DFT results

r2SCAN+rVV10 run on Ni2GeO4F2 (space group Pnma) (remark: doubtful: it includes the strain energy of another functional's geometry) finished: enthalpy of formation = -1.61 eV/atom
DFT (PBE) run on Sm4Fe3Sn8 (space group Pmm2) finished: enthalpy of formation = -0.36 eV/atom
vdW-DF run on CoNi2Cu2 (space group R3m) (remark: doubtful: it includes the strain energy of another functional's geometry) finished: enthalpy of formation = 0.11 eV/atom
MACE-MPA-0 (machine-learned potential) run on O3-KCrS2 finished: enthalpy of formation = -0.94 eV/atom
DFT (PBE) run on ordered In0.5Ga0.25Al0.25As (space group P3m1) finished: enthalpy of formation = -0.29 eV/atom
DFT (r2SCAN) run on TiHf2O6 (space group C222) finished: enthalpy of formation = -3.33 eV/atom
PBE+D3(BJ) run on SnPtTe4 (space group P2/m) finished: enthalpy of formation = -0.27 eV/atom
PW91 run on ordered PbZr0.5Ti0.5O3 (space group Pmm2) finished: enthalpy of formation = -2.49 eV/atom
SCAN run on SnGeSi3 (space group R3m) (remark: doubtful: it includes the strain energy of another functional's geometry) finished: enthalpy of formation = 0.13 eV/atom
DFT (LDA) run on ScInO3 (space group R3c) (remark: doubtful: it includes the strain energy of another functional's geometry) finished: enthalpy of formation = -2.83 eV/atom
DFT (r2SCAN) run on Mo3Ti4N7 (space group C2/m) finished: enthalpy of formation = -1.27 eV/atom
PBE+U run on NaLi2NiF6 (space group P21/c) finished: enthalpy of formation = -2.66 eV/atom
DFT (PBEsol) run on wurtzite AlN finished: enthalpy of formation = -1.64 eV/atom; vs expt.: formation enthalpy -318.4 kJ/mol, or -1.65 eV/atom (wurtzite, 300 K)
SevenNet-0 (machine-learned potential) run on ordered In0.5Ga0.5AlO3 (space group R3) finished: enthalpy of formation = -2.35 eV/atom
DFT (PBEsol) run on BaSnP2O8 (space group P-3m1) finished: enthalpy of formation = -2.43 eV/atom
DFT (LDA) run on YSc2In3N6 (space group Cm) (remark: doubtful: it includes the strain energy of another functional's geometry) finished: enthalpy of formation = -1.15 eV/atom
DFT (LDA) run on Sr2TiNbO6 (space group P4/mmm) finished: enthalpy of formation = -3.40 eV/atom
MACE-MPA-0 (machine-learned potential) run on Sc2AlN3 (space group P-3m1) finished: enthalpy of formation = -1.67 eV/atom
DFT (PBEsol) run on Hf2ZrNbO8 (space group Pmm2) finished: enthalpy of formation = -3.32 eV/atom
AM05 run on ordered HgS0.6Se0.2Te0.2 (space group Imm2) (remark: doubtful: it includes the strain energy of another functional's geometry) finished: enthalpy of formation = -0.14 eV/atom
r2SCAN+D3(BJ) run on CuSnO2 (space group Pm) (remark: doubtful: it includes the strain energy of another functional's geometry) finished: enthalpy of formation = -1.00 eV/atom
WC run on TiSn3S8 (space group R-3m) (remark: doubtful: it includes the strain energy of another functional's geometry) finished: enthalpy of formation = -0.74 eV/atom
PET-OMat-S (machine-learned potential) run on Cu2GeP2Cl2 (space group Fmm2) finished: enthalpy of formation = -0.20 eV/atom
DFT (PBEsol) run on YPt2AlP (space group P4/nmm) finished: enthalpy of formation = -1.04 eV/atom
SCAN run on RuGe (space group P63/mmc), starting from the NiAs-type structure (remark: doubtful: it includes the strain energy of another functional's geometry) finished: enthalpy of formation = -0.23 eV/atom
PET-OMAD-S (machine-learned potential) run on AlB3N4 (space group Imm2) (remark: doubtful: it includes the strain energy of another functional's geometry) finished: enthalpy of formation = -0.89 eV/atom
PBE+D3(BJ) run on ordered ScSbSe0.5Te2.5 (space group Cm) finished: enthalpy of formation = -0.62 eV/atom
r2SCAN+rVV10 run on Pd5ZnSe (space group P4/mmm) finished: enthalpy of formation = -0.35 eV/atom
PBE+D3(BJ) run on MoTaS3Se (space group P-6m2) finished: enthalpy of formation = -0.96 eV/atom
DFT (PBEsol) run on Hf2Al3C4 (space group P63/mmc) finished: enthalpy of formation = -0.55 eV/atom
PET-OMAD-S (machine-learned potential) run on PtPdGeSi (space group Cc) finished: enthalpy of formation = -0.61 eV/atom
DFT (PBE) run on InGaNSb (space group Pmm2) finished: enthalpy of formation = 0.11 eV/atom